[optB86b-vdW] LaAg₂Au₂ (Immm): density of electronic states g(E) within roughly 0.4 eV on either side of the Fermi level = 0.415 states/eV per atom
[HSE06] La₂Ni₂O₃N (Fmmm): density of electronic states g(E) within roughly 0.4 eV on either side of the Fermi level = 0.128 states/eV per atom, spin polarisation near the Fermi level = 38.85 %, max. atomic spin moment ms = 0.648 μ_B
[r²SCAN] CuAg₇P₄ (P4̄3m): density of electronic states g(E) within roughly 0.4 eV on either side of the Fermi level = 0.418 states/eV per atom, highest phonon frequency at q = 0 for the cell used in the calculation = 272.0 1/cm, excess enthalpy over a mechanical mixture of Fm3̄m Cu₂P and Fm3̄m Ag₂P = 23.06 meV per atom
[OFR2] TiTa₂Nb₃N₆ (P3m1): density of electronic states g(E) within roughly 0.4 eV on either side of the Fermi level = 0.296 states/eV per atom
[MS-PBEl] Lu₂AlSn₃O₆ (C2/m): density of electronic states g(E) within roughly 0.4 eV on either side of the Fermi level = 0.124 states/eV per atom
[HSE12s] ordered Ba₀.₅Sr₀.₅Mg₂Ag₃ (P6/mmm): density of electronic states g(E) within roughly 0.4 eV on either side of the Fermi level = 0.417 states/eV per atom, highest phonon frequency at q = 0 for the cell used in the calculation = 238.9 1/cm
[PBEsol] In₄AsN₃ (Pm3̄m): density of electronic states g(E) within roughly 0.4 eV on either side of the Fermi level = 0.328 states/eV per atom, highest phonon frequency at q = 0 for the cell used in the calculation = 329.1 1/cm
[HSE06] RuAu (Fddd): density of electronic states g(E) within roughly 0.4 eV on either side of the Fermi level = 0.740 states/eV per atom, highest phonon frequency at q = 0 for the cell used in the calculation = 214.2 1/cm
[r²SCAN] Ga₇AlN₅As₃ (P3m1), (0001) in-plane biaxial strain of -4.5%, no out-of-plane cell relaxation: density of electronic states g(E) within roughly 0.4 eV on either side of the Fermi level = 0.072 states/eV per atom, total energy per atom referenced to zero strain = 61.91 meV per atom, average in-plane stress (σxx + σyy)/2 (tensile > 0) = -16.21 GPa
[r2SCAN+D3(BJ)] InB₂N₂P (P3m1): density of electronic states g(E) within roughly 0.4 eV on either side of the Fermi level = 0.189 states/eV per atom
[r²SCAN] Zr₅MoN₆ (P3̄m1): density of electronic states g(E) within roughly 0.4 eV on either side of the Fermi level = 0.431 states/eV per atom
[r²SCAN] Ta₃B₂S (P6₃/mmc): density of electronic states g(E) within roughly 0.4 eV on either side of the Fermi level = 0.306 states/eV per atom
[r²SCAN] V₃SnC₂ (P6₃/mmc): density of electronic states g(E) within roughly 0.4 eV on either side of the Fermi level = 0.805 states/eV per atom
[MS-B86bl] Ti₂Mg (C2/m) (remark: doubtful: the average over energy may be far from the value at the Fermi level itself, and can even change the other way): density of electronic states g(E) within roughly 0.4 eV on either side of the Fermi level = 0.738 states/eV per atom
[PBEsol] BaZnGe (P4/nmm): density of electronic states g(E) within roughly 0.4 eV on either side of the Fermi level = 0.206 states/eV per atom, highest phonon frequency at q = 0 for the cell used in the calculation = 178.0 1/cm
[HSE06] ordered Zr₂.₅Ti₀.₅Sn (I4/mmm): density of electronic states g(E) within roughly 0.4 eV on either side of the Fermi level = 0.912 states/eV per atom, arithmetic mean of the Voigt and Reuss shear moduli = 49.60 GPa, Hill-averaged Young's modulus = 129.1 GPa, highest phonon frequency at q = 0 for the cell used in the calculation = 198.7 1/cm, excess enthalpy over a mechanical mixture of Pm3̄m Ti₃Sn and Pm3̄m Zr₃Sn = 20.93 meV per atom, Poisson's ratio (Voigt–Reuss–Hill average) = 0.301